Calculated properties

| compound | system | functional | remark | result |
|---|---|---|---|---|
| Si(111), with one H on each top Si atom | etch step (*Si)3SiH + H2(g) → (*Si)2SiH2 + *SiH (H2 breaking the Si-Si back bond), 1.15 nm² cell | transition-state theory on r2SCAN+rVV10 | this method missed its lab check on barriers | log10 of the reaction rate per free site (s⁻¹) from the gas at 1 Torr and 25 °C -42.1; log10 of the reaction rate per free site (s⁻¹) from the gas at 1 Torr and 250 °C -22.2; log10 of the reaction rate per free site (s⁻¹) from the gas at 1 Torr and 600 °C -11.6 |
| hydroxylated α-quartz SiO2(0001) with 9.7 geminal silanols per nm² | etch step (*O)2Si(OH)2 + HCl(g) → (*O)SiCl(OH)2 + *OH (HCl breaking the Si-O back bond), 1.44 nm² cell | transition-state theory on ωB97M-V//r2SCAN+rVV10 | r2SCAN+rVV10 missed its lab check on barriers | log10 of the reaction rate per free site (s⁻¹) from the gas at 1 Torr and 25 °C -24.5; log10 of the reaction rate per free site (s⁻¹) from the gas at 1 Torr and 250 °C -13.1; log10 of the reaction rate per free site (s⁻¹) from the gas at 1 Torr and 600 °C -6.9; log10 k (k in s⁻¹) at 25 °C, starting from the adsorbed state -18.9; log10 k (k in s⁻¹) at 250 °C, starting from the adsorbed state -5.9 |